First-principles data

Formula  Space group  Case  Functional  Remark  Result
YNi3Cu2  P6/mmm, no. 191  -  r2SCAN+rVV10  -  E_form -0.25 eV atom⁻¹
In3GaAl2As6  P-4m2, no. 115  -  TM  doubtful: it includes the strain energy of another functional's geometry  E_form -0.26 eV atom⁻¹
RbLiMgSe2  I-4m2, no. 119  -  TM  -  calculated energy band gap 2.86 eV
Y3Co2Ga  P4/mmm  -1.5% biaxial strain in the (001) plane  HSE  doubtful  net magnetization 0.24 μB/atom
SnGeSiO6  P312, no. 149  biaxial ε_∥ = -3%, (0001) plane  r²SCAN  -  wavenumber of the lowest-lying optical phonon at the Brillouin zone centre (negative if imaginary) 228.1 cm^-1; orientationally averaged electronic relative permittivity ε_r,∞ 3.711; long-wavelength index of refraction (isotropic average) 1.927; n_e − n_o 0.003
WNi3In2  P4/mmm, no. 123  -  HSEsol  -  wavenumber of the lowest-lying optical phonon at the Brillouin zone centre (negative if imaginary) 88.16 cm^-1
NbPd2Al3  P4/mmm, no. 123  -  GGA-PBEsol  -  calculated energy band gap 0.00 eV
Hf3ZrGe4Sb4  I4mm  at 1 GPa  PET-OMat-S (machine-learned potential)  without LO-TO splitting  highest-frequency Γ mode without LO–TO splitting 213 cm^-1
BeCN2  I-4m2, no. 119  +4.5% equibiaxial strain in (001), other strain components zero  TM  -  calculated min. direct gap 4.122 eV
Co2Ga2Ge  P-3m1, no. 164  -  GGA-PBEsol  -  elastic modulus C33 306.8 GPa; elastic modulus C44 76.76 GPa; orientationally averaged unscreened plasma frequency 4.721 eV; Drude plasma frequency for light polarized in the basal plane 5.074 eV; c-axis unscreened plasma energy 3.920 eV; ⟨ρλ⟩ (orientational average) 9.889 10⁻¹⁶ Ω m²
Ti2Bi5O12  C2/m, no. 12  -  r²SCAN  -  wavenumber of the lowest-lying optical phonon at the Brillouin zone centre (negative if imaginary) -67.22 cm^-1
HfGeN2O  I4mm, no. 107  -  GGA-PBEsol  -  G_Hill 33.99 GPa; Hill-averaged Young's modulus 94.77 GPa; elastic modulus C11 168.8 GPa; elastic modulus C12 160.9 GPa; elastic modulus C13 97.42 GPa; elastic modulus C33 301.7 GPa
CdVAlO4  Imma  -  r²SCAN  -  density 5.449 g/cm^3; ⟨d_NN⟩ 1.968 angstrom; lattice parameter a 5.839 angstrom; cell parameter along the b axis 6.025 angstrom; cell length c 8.812 angstrom; average distance from Cd to its 4 nearest neighbors 2.138 angstrom
Ag3BiTe4  I4/mmm, no. 139  cell parameters taken from In3BiTe4  PET-OMat-S (machine-learned potential)  -  wavenumber of the lowest-lying optical phonon at the Brillouin zone centre (negative if imaginary) -73.80 cm^-1
Ag2AsS3  Imm2, no. 44  biaxial ε_∥ = -3%, (100) plane  TM  doubtful: it relaxed to a cell whose proportions differ from the given one's by over 8%  average DOS within approximately ±0.2 eV of the Fermi level 0.596 states/eV per atom; energy relative to the unstrained structure 9.123 meV/atom; mean in-plane stress (negative in compression) -2.218 GPa
Ga2Te2S  Cc, no. 9  -  r2SCAN+D3(BJ)  -  calculated energy band gap 1.72 eV